Simulation summary

We ran r2SCAN with HSE06 band edges on N on S's site in Ag2CdSiSe2S2 (C2) (in the growth that favours it most) and found that its formation energy with Fermi level in mid gap is 2.67 eV.
When α-Zn₂SiO₄ is calculated with r2SCAN, the nearest neighbours (Si–O) is 1.63 Å and the nearest neighbours (Zn–O) is 1.94 Å.
When substitutional boron on the gallium site neighboring hydrogen at an interstitial site in zinc-blende GaAs is calculated with HSE06, the transition level above valence band (+1/0) is 0.43 eV, the transition level below conduction band (+1/0) is 0.92 eV, the transition level above valence band (0/-1) is 0.55 eV and the transition level below conduction band (0/-1) is 0.80 eV.
When the (110) surface of K2Nd(NO3)5·2H2O (Fdd2) (ending in O (out of O3H) over O, NO (out of NO2), half a plane of N, O (out of NO2), OH, O2H, K, NO2, O2H (out of O3H) and O2H, from the bulk band edges) is calculated with r2SCAN (remark: 4f levels left out), the ionization potential is 7.67 eV.
When a germanium self-interstitial in delta-GeS₂ (I4₁/acd) is calculated with r2SCAN+rVV10 with HSE06 band edges (remark: further charges may be stable), the transition level above valence band (+2/0) is 1.50 eV and the transition level below conduction band (+2/0) is 1.85 eV.
When substitutional fluorine on the sulfur site in AgInS₂ (R3̄m) (optimal growth conditions for forming the defect) is calculated with r2SCAN with HSE06 band edges, the formation energy with Fermi level at valence band top (charge +1) is -0.33 eV and the formation energy with Fermi level at valence band top (charge 0) is 0.56 eV.
When Be on B's site in BaBPO5 (P3221) is calculated with r2SCAN with HSE06 band edges (remark: further charges may be stable), the unpaired electrons (charge 0) is 1 and the unpaired electrons (charge -1) is 0.00.
When the (100) surface plane of NbFe₄Ru (F4̄3m) (terminated by 2 Fe, with Nb beneath and, on the other side, Ru-terminated, with 2 Fe beneath) is calculated with r2SCAN, the mean surface energy is 2.65 J/m² and the mean tensile surface stress averaged over directions is 1.8 N/m.
When the (100) surface of SrPtIn6 (P4/mmm) (ending in SrPtIn2 over 4 In) is calculated with r2SCAN, the work function is 3.64 eV.
We ran r2SCAN on the (001) surface plane of RbCuO (I4/mmm) (RbCuO-terminated, with RbCuO beneath) and found that its outer atoms move out from slab middle (O) is -0.09 Å, its outer atoms move out from slab middle (Rb) is -0.02 Å and its outer atoms move out from slab middle (Cu) is -0.06 Å.
When C on O's site next to interstitial Li in alpha-quartz SiO2 (P3221) is calculated with HSE06 (remark: the host may rearrange around Li_i(-1)), the binding energy (positive if they attract) (Fermi level at the conduction band's bottom) is 1.01 eV.
When substitutional silicon on the gallium site in cubic GaP is calculated with HSE06 (remark: shallow levels aren't counted), the only stable charge is 1 e.
We ran HSE06 on substitutional carbon on the oxygen site in SbP₅O₁₄ (Pnma) (crystallographic site 8d, x/a = 0.12, y/b = 0.5, z/c = 0.68) and found that its transition level above valence band (+2/+1) is 1.38 eV, its transition level below conduction band (+2/+1) is 4.94 eV, its transition level above valence band (-1/-2) is 3.32 eV and its transition level below conduction band (-1/-2) is 3.00 eV.
When Li on Ca's site in CaZn3O4 (Cm) (in the growth that favours it most) is calculated with r2SCAN with HSE06 band edges, the formation energy with Fermi level at valence band top (charge +1) is -0.11 eV, the formation energy with Fermi level at valence band top (charge 0) is 0.32 eV and the formation energy with Fermi level at valence band top (charge -1) is 1.56 eV.
We ran HSE06 on a vacant oxygen site in Ag₂ZnO₄ (I4₁/a) (remark: The perfect crystal gains by a distortion that a defect or a carrier set off in another calculation, so it is probably unstable at 0 K, and these numbers are for the undistorted form) and found that its transition level above valence band (-1/-2) is 1.86 eV and its transition level below conduction band (-1/-2) is 0.32 eV.
When the (111̄) surface plane of CuTaO₃ (C2/m) (Cu-terminated, with O beneath, from the bulk band edges) is calculated with HSE06, the ionization potential is 6.58 eV.